Computed values

We ran r²SCAN on r²SCAN+rVV10 geometries on a vacuum-separated HfO2 (100) slab containing 6 cation planes and constructed from the non-centrosymmetric orthorhombic structure (space group Pca2_1) (polar axis c, 1×2 cell, bare, doped with 2 N for O and 1 O vacancy per 51 Å² cell, dopants in the second cation layer) (remark: not checked against measurements) and found that its solution energy (taking up NH3 and giving off H2O) is 3.160 eV per N and its change on doping in the vacuum-level step (face near the dopants minus far face) is 0.24 eV.